First-principles data

According to rev-vdW-DF2, TaH(NH2)Cp2 adsorbed on N-terminated ε-TaN(10-11) (remark: an adsorbate's ring lies on the surface, and has nearly left its metal) has a shortest bond from adsorbate Ta to surface N of 2.07 Å, a shortest bond from adsorbate Ta to surface Ta of 3.00 Å, a shortest bond from adsorbate C to surface Ta of 2.23 Å, a shortest bond from adsorbate H to surface Ta of 2.05 Å, a shortest bond from adsorbate N to surface Ta of 2.33 Å and a longest Ta-C bond length within the adsorbate of 2.69 Å.